First-principles data

[r2SCAN on HSE06 geometries] wurtzite AlN (space group P63mc), B on Al's site next to interstitial N, charge 0, spin 1/2, about Cs symmetry, nucleus: Al with 5 N at 1.86 to 2.28 Å, 2.28 Å from the atom with the most spin, mean of 2 alike (remark: the isotropic part lacks core polarization): isotropic component of the aluminum-27 hyperfine interaction = 23.9 MHz, axial part b of the aluminum-27 hyperfine interaction (A∥ = A_iso + 2b) = 2.81 MHz
[HSE06 hybrid DFT] alpha-Al2O3, Ir at an interstitial site, charge 0, spin 1/2, about C1 symmetry, nucleus: Al with 5 O at 1.80 to 2.02 Å, 2.4 Å from the atom with the most spin (remark: this charge is never the stable one; the isotropic part lacks core polarization): isotropic component of the aluminum-27 hyperfine interaction = -21.3 MHz, axial part b of the aluminum-27 hyperfine interaction (A∥ = A_iso + 2b) = -0.50 MHz